First-principles data

r2SCAN run on Nb3Te0.25Pb0.75 (Pm-3n), random solid solution finished: mixing energy = -17.9 meV/atom, Ω (regular solution model) = -0.382 eV per shared site, net magnetic spin moment μ_spin = 0.00 μB per atom, theoretical density = 10.21 g/cm^3, volume in excess of the Vegard's law prediction = 0.0 %
r2SCAN+rVV10 run on AgCSO3F3 (R-3), (10-11) face, terminated by F over AgO, from the bulk band edges finished: ionization potential (IP) = 6.7 eV